DFT results

crystal  space group  system  theory  result
Ti₅VIr₆  No. 71  (001)-oriented surface, 6.1 Å film  r2SCAN meta-GGA  calculated band gap 0.0 eV
Sr₃Al₂Ge₂  No. 71  (010)-oriented surface, 12.0 Å film  PET-OMat-S (machine-learned potential)  surface energy 0.7 J m⁻²